{"formula": "FrICl2", "sg": "R-3m", "xc": "r2SCAN+rVV10", "E(VB) − E(VB−1) [eV]": 0.12}
{"formula": "CH5O3P", "sg": "P21/c", "xc": "r2SCAN+rVV10", "E(VB) − E(VB−1) [eV]": 0.00}
{"formula": "HgIr2S4", "sg": "Fd-3m", "xc": "r2SCAN", "E(VB) − E(VB−1) [eV]": 0.00}
{"formula": "NaZnMoO4(OH)", "sg": "Pnma", "xc": "r2SCAN", "E(VB) − E(VB−1) [eV]": 0.00}
{"formula": "ZnGa2TeS3", "sg": "P1", "xc": "r2SCAN", "E(VB) − E(VB−1) [eV]": 0.28}
{"formula": "buetschliite (K2Ca(CO3)2)", "xc": "r2SCAN", "E(VB) − E(VB−1) [eV]": 0.05}
{"formula": "N3H13S2O8", "sg": "C2/c", "xc": "r2SCAN+rVV10", "E(VB) − E(VB−1) [eV]": 0.00}
{"formula": "Ca2CdSnCl8", "sg": "P2/m", "xc": "r2SCAN+rVV10", "E(VB) − E(VB−1) [eV]": 1.43}
{"formula": "RbNa2InBr4", "sg": "P2/m", "xc": "r2SCAN+rVV10", "E(VB) − E(VB−1) [eV]": 1.36}
{"formula": "Li2ScO2F", "sg": "Pmmn", "xc": "r2SCAN", "E(VB) − E(VB−1) [eV]": 0.18}
{"formula": "LiAcCd2O4", "sg": "Cmcm", "xc": "r2SCAN", "E(VB) − E(VB−1) [eV]": 0.09}
{"formula": "CaLu2S4", "sg": "Pnma", "xc": "r2SCAN", "E(VB) − E(VB−1) [eV]": 0.13}
{"formula": "CaLaAgSe2S", "sg": "Cmcm", "xc": "r2SCAN+rVV10", "E(VB) − E(VB−1) [eV]": 0.07}
{"formula": "SrZn2(AsO4)2", "sg": "P21/c", "xc": "r2SCAN", "E(VB) − E(VB−1) [eV]": 0.00}
{"formula": "Tl2PdF4", "sg": "C2/m", "xc": "r2SCAN", "E(VB) − E(VB−1) [eV]": 0.38}
{"formula": "ZnSnSb2", "sg": "I-42d", "xc": "r2SCAN+rVV10", "E(VB) − E(VB−1) [eV]": 0.00}
{"formula": "C21H34O4SSi", "sg": "P1", "xc": "r2SCAN+rVV10", "E(VB) − E(VB−1) [eV]": 0.04}
{"formula": "PrSeF", "sg": "P4/nmm", "xc": "r2SCAN", "E(VB) − E(VB−1) [eV]": 0.00}
{"formula": "BaAgAsS4", "sg": "I-4", "xc": "r2SCAN+rVV10", "E(VB) − E(VB−1) [eV]": 0.56}
{"formula": "Na2(SH)(SeH)", "sg": "Pmc21", "xc": "r2SCAN", "E(VB) − E(VB−1) [eV]": 0.20}
{"formula": "Ti2CoIrSb2", "sg": "Pm", "xc": "r2SCAN", "E(VB) − E(VB−1) [eV]": 0.00}
{"formula": "Ag2HfS3", "sg": "C2/m", "xc": "r2SCAN", "E(VB) − E(VB−1) [eV]": 0.09}
{"formula": "SrInAlTe4", "sg": "P4/nbm", "xc": "r2SCAN+rVV10", "E(VB) − E(VB−1) [eV]": 0.03}
{"formula": "K3CuO3", "sg": "P-1", "xc": "r2SCAN", "E(VB) − E(VB−1) [eV]": 0.05}
{"formula": "PrTbH2Br4", "sg": "P-6m2", "xc": "r2SCAN+rVV10", "E(VB) − E(VB−1) [eV]": 0.34}
{"formula": "Sr3Y2UN6", "sg": "C2/m", "xc": "r2SCAN", "E(VB) − E(VB−1) [eV]": 0.00}
{"formula": "Tl3Tb2ErSe6", "sg": "C2/m", "xc": "r2SCAN+rVV10", "E(VB) − E(VB−1) [eV]": 1.01}
{"formula": "Li2TlPS4", "sg": "I-42m", "xc": "r2SCAN", "E(VB) − E(VB−1) [eV]": 0.65}
{"formula": "CsKB2Br8", "sg": "P-3", "xc": "r2SCAN+rVV10", "E(VB) − E(VB−1) [eV]": 0.00}
{"formula": "Ca4AsS2Cl", "sg": "I4/mmm", "xc": "r2SCAN", "E(VB) − E(VB−1) [eV]": 0.00}
{"formula": "RbNaBeCl4", "sg": "P21/m", "xc": "r2SCAN+rVV10", "E(VB) − E(VB−1) [eV]": 0.13}
{"formula": "NaInSnF6", "sg": "P42nm", "xc": "r2SCAN", "E(VB) − E(VB−1) [eV]": 0.00}